Q: What does r2SCAN+rVV10 give for Bi3OTe3 in P63/m?
A: The reflectance (λ = 450 nm) is 62 %, the reflectance (λ = 550 nm) is 58 %, the reflectance (λ = 633 nm) is 55 % and the reflectance (λ = 650 nm) is 55 %.

Task: estimate the r2SCAN+rVV10 result for YSn2Bi in P4/mmm.
Answer: reflectance (λ = 450 nm) 69 %, reflectance (λ = 550 nm) 70 %, reflectance (λ = 633 nm) 70 % and reflectance (λ = 650 nm) 70 %

Task: estimate the DFT-r2SCAN result for TiNbMoPd in P4mm.
Answer: reflectance (λ = 450 nm) 61 %, reflectance (λ = 550 nm) 63 %, reflectance (λ = 633 nm) 59 % and reflectance (λ = 650 nm) 59 %

Q: What does DFT-r2SCAN give for YGeS in I4/mmm?
A: The reflectance (λ = 450 nm) is 33 %, the reflectance (λ = 550 nm) is 47 %, the reflectance (λ = 633 nm) is 58 % and the reflectance (λ = 650 nm) is 59 %.

Q: What does DFT-r2SCAN give for Pd₂Y₃Ge₄ in C2/m?
A: The reflectance (λ = 450 nm) is 38 %, the reflectance (λ = 550 nm) is 46 %, the reflectance (λ = 633 nm) is 53 % and the reflectance (λ = 650 nm) is 53 %.

Q: What does DFT-r2SCAN give for Ti₁₀CSb₆ in P3̄1m?
A: The reflectance (λ = 450 nm) is 45 %, the reflectance (λ = 550 nm) is 48 %, the reflectance (λ = 633 nm) is 49 % and the reflectance (λ = 650 nm) is 50 %.

Task: estimate the DFT-r2SCAN result for Pt₄BaGe₄ in I4/m.
Answer: reflectance (λ = 450 nm) 50 %, reflectance (λ = 550 nm) 50 %, reflectance (λ = 633 nm) 46 % and reflectance (λ = 650 nm) 46 %

Q: What does DFT-r2SCAN give for CoAgZn2 in P4/mmm?
A: The reflectance (λ = 450 nm) is 54 %, the reflectance (λ = 550 nm) is 65 %, the reflectance (λ = 633 nm) is 67 % and the reflectance (λ = 650 nm) is 67 %.